First-principles data

- Ba$_2$GaNbO$_6$ in Fm$\bar{3}$m, niobium antisite on the gallium site: r2SCAN with HSE06 band edges (remark: further charges may be stable) no. of unpaired electrons for defect charge +2 0.00, no. of unpaired electrons for defect charge +1 1, no. of unpaired electrons for defect charge 0 2, no. of unpaired electrons for defect charge -1 3
- O$_3$PdSe in C2/m, carbon on the oxygen site, Wyck. 4i, x/a = 0.11, y/b = 0, z/c = 0.87: r2SCAN+rVV10 with HSE06 band edges no. of unpaired electrons for defect charge 0 0.00, no. of unpaired electrons for defect charge -1 1
- zinc-blende BeSe in F$\bar{4}$3m, fluorine on the selenium site: r2SCAN with HSE06 band edges no. of unpaired electrons for defect charge +1 0.00, no. of unpaired electrons for defect charge 0 1, no. of unpaired electrons for defect charge -1 0.00
- La3AgSiSe7 in P63, La on Ag's site: r2SCAN with HSE06 band edges (remark: further charges may be stable) no. of unpaired electrons for defect charge +2 0.00, no. of unpaired electrons for defect charge +1 1
- cubic O$_3$Y$_2$, zinc on the yttrium site, on the 24d position, fractional coordinates 0.28, 0, 0.25: r2SCAN with HSE06 band edges no. of unpaired electrons for defect charge +3 2, no. of unpaired electrons for defect charge 0 1, no. of unpaired electrons for defect charge -1 0.00
- CaO$_6$Y$_2$Zr in R3, calcium antisite on the yttrium site, 3a (0, 0, 0.72): r2SCAN with HSE06 band edges no. of unpaired electrons for defect charge +1 0.00, no. of unpaired electrons for defect charge 0 1, no. of unpaired electrons for defect charge -1 0.00
- BaHfN$_2$ in P4/nmm, interstitial nitrogen: r2SCAN with HSE06 band edges (remark: further charges may be stable) no. of unpaired electrons for defect charge +1 2, no. of unpaired electrons for defect charge 0 1, no. of unpaired electrons for defect charge -1 0.00
- Ag$_2$MgS$_4$Sn in I$\bar{4}$, magnesium antisite on the tin site: r2SCAN with HSE06 band edges (remark: further charges may be stable) no. of unpaired electrons for defect charge 0 2, no. of unpaired electrons for defect charge -1 1, no. of unpaired electrons for defect charge -2 0.00
- SeTeZn$_2$ in Cm, interstitial tellurium: r2SCAN+rVV10 with HSE06 band edges no. of unpaired electrons for defect charge +2 0.00, no. of unpaired electrons for defect charge +1 1, no. of unpaired electrons for defect charge 0 0.00
- marcasite FeTe$_2$, fluorine on the tellurium site: r2SCAN with HSE06 band edges (remark: further charges may be stable) no. of unpaired electrons for defect charge 0 3, no. of unpaired electrons for defect charge -2 1
- 3R-WSe2 in R3m, interstitial H: r2SCAN+rVV10 with HSE06 band edges no. of unpaired electrons for defect charge +1 0.00, no. of unpaired electrons for defect charge 0 1
- Al$_2$BiS$_4$ in P4/nnc, missing sulfur atom: r2SCAN with HSE06 band edges no. of unpaired electrons for defect charge +2 0.00, no. of unpaired electrons for defect charge 0 0.00, no. of unpaired electrons for defect charge -1 1
- MgSeTeZn in R3m, missing zinc atom: r2SCAN+rVV10 with HSE06 band edges (remark: further charges may be stable) no. of unpaired electrons for defect charge -1 1, no. of unpaired electrons for defect charge -2 0.00
- shcherbinaite (O$_5$V$_2$), silicon on the vanadium site: r2SCAN+rVV10 with HSE06 band edges no. of unpaired electrons for defect charge +2 1, no. of unpaired electrons for defect charge +1 0.00, no. of unpaired electrons for defect charge 0 1, no. of unpaired electrons for defect charge -1 0.00
- As$_4$Ga$_4$HgSe in R3m, missing arsenic atom, 3a (0, 0, 0.05): r2SCAN+rVV10 with HSE06 band edges (remark: further charges may be stable) no. of unpaired electrons for defect charge +1 0.00, no. of unpaired electrons for defect charge 0 1, no. of unpaired electrons for defect charge -1 0.00
- perovskite BaO$_3$Sn, interstitial tin: r2SCAN with HSE06 band edges (remark: further charges may be stable) no. of unpaired electrons for defect charge +4 0.00, no. of unpaired electrons for defect charge +3 1, no. of unpaired electrons for defect charge +2 0.00
- Mg$_2$SeTe in Cm, missing magnesium atom, 2a (0.23, 0, 0.74): r2SCAN+rVV10 with HSE06 band edges no. of unpaired electrons for defect charge -1 1, no. of unpaired electrons for defect charge -2 0.00
- Hg$_3$MgTe$_4$ in P$\bar{4}$3m, tellurium antisite on the mercury site: r2SCAN+rVV10 with HSE06 band edges no. of unpaired electrons for defect charge +2 0.00, no. of unpaired electrons for defect charge +1 1, no. of unpaired electrons for defect charge 0 0.00
- NaVO2F2 in P21, O on F's site, site 2a at 0.12 1.0 0.89: r2SCAN with HSE06 band edges no. of unpaired electrons for defect charge +3 0.00, no. of unpaired electrons for defect charge +2 1, no. of unpaired electrons for defect charge +1 0.00, no. of unpaired electrons for defect charge -1 0.00
- 2H-Te$_2$W in P6$_3$/mmc, tantalum on the tungsten site: r2SCAN+rVV10 with HSE06 band edges no. of unpaired electrons for defect charge 0 1, no. of unpaired electrons for defect charge -1 0.00
- CdCu$_2$S$_2$Se$_2$Si in C2, missing silicon atom: r2SCAN with HSE06 band edges no. of unpaired electrons for defect charge +2 0.00, no. of unpaired electrons for defect charge +1 1, no. of unpaired electrons for defect charge 0 0.00, no. of unpaired electrons for defect charge -1 3, no. of unpaired electrons for defect charge -2 0.00, no. of unpaired electrons for defect charge -3 1
- AlCuTe$_2$ in I$\bar{4}$2d, missing aluminum atom: r2SCAN+rVV10 with HSE06 band edges (remark: further charges may be stable) no. of unpaired electrons for defect charge 0 1, no. of unpaired electrons for defect charge -1 2, no. of unpaired electrons for defect charge -2 1, no. of unpaired electrons for defect charge -3 0.00
- Ca2PdO4 in Pbam, interstitial Pd: r2SCAN with HSE06 band edges no. of unpaired electrons for defect charge +2 0.00, no. of unpaired electrons for defect charge +1 1, no. of unpaired electrons for defect charge 0 0.00
- Ag2InAlTe4 in I-4, Al vacancy: r2SCAN+rVV10 with HSE06 band edges no. of unpaired electrons for defect charge 0 1, no. of unpaired electrons for defect charge -1 0.00, no. of unpaired electrons for defect charge -2 1, no. of unpaired electrons for defect charge -3 0.00